DFT results

PET-OMAD-S (machine-learned potential) run on GaAl3AsSb3 [P3m1], +2.4% uniaxial strain parallel to [0001] finished: cell volume per atom = 27.9 Å³/atom
PBEsol run on Zn3S2Se [I-4m2], under biaxial strain of -1.5% in the (100) plane finished: cell volume per atom = 19.8 Å³/atom
SevenNet-0 (machine-learned potential) run on Co3PtN [Pm-3m], under biaxial strain of +2% in the (001) plane finished: cell volume per atom = 10.7 Å³/atom
PBEsol run on CuAu3Sn4Sb4 [P-43m] finished: cell volume per atom = 24.7 Å³/atom